DFT results

ScAgZn2 [Fm-3m], (110) surface, 18.0 Å film / LDA / work function: 4.2 eV
rutile VO2 [P42/mnm], (110) surface, 6.4 Å film / r2SCAN+D3(BJ)-ATM / magnetic moment: 0.3 μ_B/atom
AlVNb2O8 [Cm, #8] / HSE06 / E_f: -2.9 eV/atom
Pd6Ag5Bi [Cmmm, #65], (010) surface plane, 18.7 Å thin film / optB88-vdW (remark: doubtful: it includes the strain energy of another functional's geometry) / specific surface energy: 1.3 J/m2